{"compound": "Fm-3m ThO2(110) on Pnnm OsSb2(110)", "method": "r2SCAN+rVV10", "ideal work of separation [J/m2]": 0.66, "shortest nearest-neighbor distance across the interface [angstrom]": 2.06, "interface dipole Δ [eV]": -1.61}